First-principles data

DFT-r2SCAN gives VB on 6H-SiC(0001) a specific interfacial energy of 3.25 J m-2. DFT-r2SCAN predicts that NiSi2/Si(111), with segregated Pd has a specific interfacial energy of 0.39 J m-2. DFT-r2SCAN predicts that YPt2/Ge(111) has a specific interfacial energy of 0.48 J m-2. DFT-r2SCAN gives Ca5Ge3/SiGe(100) a specific interfacial energy of 0.16 J m-2.